DFT results

AcN2 in C2/c by r²SCAN -> magnetic moment per atom 0.00 μB per atom
kermesite (Sb₂OS₂) in P-1, No. 2 by r2SCAN+D4 -> magnetic moment per atom 0.00 μB per atom
Y4SeS2 in R-3m by r²SCAN -> magnetic moment per atom 0.00 μB per atom
La₃Ni₆Zn₅ in Immm, No. 71 by r2SCAN+rVV10 -> magnetic moment per atom 0.00 μB per atom
La₄Re₆O₁₉ in I23, No. 197 by r²SCAN -> magnetic moment per atom 0.00 μB per atom
Rh₂BiSb in P-6m2, No. 187 by r2SCAN+rVV10 -> magnetic moment per atom 0.00 μB per atom
Gd3Al in Pm-3m by r²SCAN -> magnetic moment per atom 5.79 μB per atom
NaAg7Cd4Ge4S16 in P1 by r²SCAN -> magnetic moment per atom 0.00 μB per atom
Ta3C in Cmmm by r²SCAN -> magnetic moment per atom 0.00 μB per atom
In24Al7SbN32 in P1 by r2SCANh -> magnetic moment per atom 0.00 μB per atom
TlYO3 in R3c by HSE -> magnetic moment per atom 0.00 μB per atom
NiPd15B8 in Cm by r²SCAN -> magnetic moment per atom 0.00 μB per atom
AgBiBr₄ in P2/m, No. 10 by r2SCAN+rVV10 -> magnetic moment per atom 0.00 μB per atom
Ta₂Be₃ in P-3m1, No. 164 by r²SCAN (remark: the magnetic order is undecided) -> magnetic moment per atom 0.05 μB per atom
LiNi₂Cu₃ in R-3m, No. 166 by r²SCAN (remark: the magnetic order is undecided) -> magnetic moment per atom 0.00 μB per atom
beta-PbO by r2SCAN+rVV10 -> magnetic moment per atom 0.00 μB per atom
cotunnite HfO₂ by r²SCAN -> magnetic moment per atom 0.00 μB per atom
Sr₂Hf₃S₈ in C2/m, No. 12 by r²SCAN -> magnetic moment per atom 0.00 μB per atom
Sc₄Co₃Ru in Im-3m, No. 229 by r²SCAN -> magnetic moment per atom 0.00 μB per atom
Ca2NiRh3 in R-3m by r²SCAN -> magnetic moment per atom 0.00 μB per atom
tetragonal TiSnO₃ by r2SCAN+U+rVV10 -> magnetic moment per atom 0.00 μB per atom
Tb2MgGe2 in P4/mbm by GGA-PBEsol (remark: 4f moments left out) -> magnetic moment per atom 0.00 μB per atom
Ca₃MnO₄ in C2/m, No. 12 by r2SCAN+U -> magnetic moment per atom 0.00 μB per atom
Cs₂Gd₂Sb₂Se₉ in C2/m, No. 12 by r2SCAN+rVV10 -> magnetic moment per atom 0.00 μB per atom